Fe2HfSi [Fm-3m] by DFT (r2SCAN) => formation energy from the elements -0.33 eV atom⁻¹
fluorite-type SrCl2 [Fm-3m], electrons by HSE06 with spin–orbit coupling => Seebeck coefficient (1e+18 cm⁻³ doping, 300 K) -377 μV/K, Seebeck coefficient (1e+19 cm⁻³ doping, 300 K) -194 μV/K, Seebeck coefficient (1e+20 cm⁻³ doping, 300 K) -107 μV/K, Seebeck coefficient (1e+21 cm⁻³ doping, 300 K) -47 μV/K
SnV4S8 [F-43m] by DFT (r2SCAN) => first moment of the normalized tin partial phonon density of states 149 cm-1, first moment of the normalized vanadium partial phonon density of states 220 cm-1, first moment of the normalized sulfur partial phonon density of states 261 cm-1
Bi2In4S9 [P21/m], temp. 300 K by r²SCAN+rVV10 => 100 × F_cubic/F_harmonic at classical thermal displacements 18, 100 × τ_4ph⁻¹/τ_total⁻¹ for heat-carrying modes 17, percentage contribution of tunneling to thermal conductivity 32
Ag3SbO4 [P4122], electrons by r²SCAN with spin–orbit coupling (remark: The undoped crystal's own electrons and holes change the coefficient by 10 μV/K or more up to 10¹⁸ per cm³ at 300 K, up to 10¹⁹ at 600 K and up to 10¹⁹ at 900 K, and the second set's often at heavier doping and lower temperature too. Those values hang on the gap, and on giving electrons and holes the same relaxation time. r2SCAN usually makes a gap too narrow. HSE06 gives these bands a gap of 1.04 eV) => Seebeck coefficient (1e+18 cm⁻³ doping, 600 K) -194 μV/K, Seebeck coefficient (1e+19 cm⁻³ doping, 600 K) -200 μV/K, Seebeck coefficient (1e+20 cm⁻³ doping, 600 K) -104 μV/K
KNdPdO3 [C2/m], holes by hybrid DFT (HSE06) => Seebeck coefficient (1e+18 cm⁻³ doping, 900 K) 814 μV/K, Seebeck coefficient (1e+19 cm⁻³ doping, 900 K) 616 μV/K, Seebeck coefficient (1e+20 cm⁻³ doping, 900 K) 418 μV/K, Seebeck coefficient (1e+21 cm⁻³ doping, 900 K) 220 μV/K
SiSe2 (silicon diselenide) [I-42d], temp. 600 K by r²SCAN+rVV10 => upper cut-off frequency enclosing 50% of the integrated spectral thermal conductivity κ(ω) 50 cm-1, upper cut-off frequency enclosing 90% of the integrated spectral thermal conductivity κ(ω) 139 cm-1
CuZnSnO4 [Imma], at 300 K by DFT (r2SCAN) => upper cut-off frequency enclosing 50% of the integrated spectral thermal conductivity κ(ω) 61 cm-1, upper cut-off frequency enclosing 90% of the integrated spectral thermal conductivity κ(ω) 143 cm-1
orthorhombic zinc silicon nitride [Pna21] by DFT (r2SCAN) (remark: signs depend on the cell's orientation) => piezoelectric stress constant (e15) -0.29 C/m², piezoelectric stress constant (e24) -0.29 C/m², piezoelectric stress constant (e31) -0.45 C/m², piezoelectric stress constant (e32) -0.42 C/m², piezoelectric stress constant (e33) 0.73 C/m²
Ba2YGeS5 [Cmc21], holes by r²SCAN with spin–orbit coupling (remark: The undoped crystal's own electrons and holes change the coefficient by 10 μV/K or more up to 10²¹ per cm³ at 300 K, up to 10²¹ at 600 K and up to 10²¹ at 900 K, and the second set's often at heavier doping and lower temperature too. Those values, of which some even have their sign reversed, hang on the overlap, and on giving electrons and holes the same relaxation time. r2SCAN can close a real gap. HSE06 gives these bands no gap) => Seebeck coefficient (1e+18 cm⁻³ doping, 600 K) 0 μV/K, Seebeck coefficient (1e+19 cm⁻³ doping, 600 K) 0 μV/K, Seebeck coefficient (1e+20 cm⁻³ doping, 600 K) 0 μV/K, Seebeck coefficient (1e+21 cm⁻³ doping, 600 K) -4 μV/K
rock-salt HfC [Fm-3m], at 300 K by DFT (r2SCAN) => upper cut-off frequency enclosing 50% of the integrated spectral thermal conductivity κ(ω) 139 cm-1, upper cut-off frequency enclosing 90% of the integrated spectral thermal conductivity κ(ω) 189 cm-1
ordered GeTe0.75Se0.25 [R3m] by r²SCAN+rVV10 => percent change in lattice parameter a per 1% change in volume 0.16, Δc/c_0 in percent at a ΔV/V_0 of 1% 0.69